First-principles data

1. diamond cubic Si [Fd-3m], B on Si's site next to S on Si's site: r²SCAN (+/0) donor level above the valence band 0.52 eV
2. Cd2Sn2AsP3 [C2], As vacancy defect: r2SCAN+rVV10 with HSE06 band edges (remark: further charges may be stable) (0/-) acceptor level above the valence band 0.60 eV, (0/-) acceptor level below the conduction band 0.36 eV
3. 2H-indium arsenide, substitutional Sn on the In site: r2SCAN+rVV10 with HSE06 band edges (+/0) donor level above the valence band 0.46 eV, (+/0) donor level below the conduction band 0.00 eV
4. Zr3O3N2 [Cmcm], substitutional C on the N site: HSE06 (remark: further charges may be stable) (3+/-) transition level above the valence band 1.66 eV, (3+/-) transition level below the conduction band 2.42 eV